Simulation summary

Crystal & Space group & Functional & Clamped-ion permittivity ε∞ computed with the r2SCAN functional & expt. \\
\hline
Mo5 O17 Tl4 & P-1, #2 & r²SCAN & 4.27 & - \\
As1 Si1 Te3 & R-3, #148 & r²SCAN & 18.09 & - \\
BaLa2MgO5 & Immm & r²SCAN & 4.21 & - \\
CdZn2O3 & Cc & r²SCAN & 5.57 & - \\
O3 Rb3 Y1 & C2/m, #12 & r²SCAN & 2.87 & - \\
Ba2La(CO3)3F & P21/m & r²SCAN & 2.93 & - \\
O4 Sb2 Sr1 & C2/m, #12 & r²SCAN & 4.04 & - \\
Ag2CdSiTe3Se & Cm & r²SCAN & 8.82 & - \\
cubic barium metastannate & Pm-3m, #221 & r²SCAN & 4.32 & electronic permittivity 3.39 (single crystal, 298 K, melt-grown, ellipsometry) \\
cristobalite-type boron arsenate & I-4, #82 & r²SCAN & 2.85 & - \\
cubic pyrochlore cadmium niobate & - & r²SCAN & 5.84 & - \\
Ag2 Ge1 Hg1 S2 Se2 & C2, #5 & r²SCAN & 9.23 & - \\